First-principles data

With DFT (PBEsol), we obtain for MoCo5RhGa in Pmmm an energy relative to the composition-weighted average of MoRh<sub>6</sub>Ga and MoCo<sub>6</sub>Ga in their P4/mmm forms of 20.45 meV/atom, a VRH Poisson's ratio of 0.284, a polycrystalline longitudinal sound velocity of 6.508 km/s, a polycrystalline transverse sound velocity of 3.575 km/s and a θ<sub>D</sub> from the mean sound velocity of 526.7 K.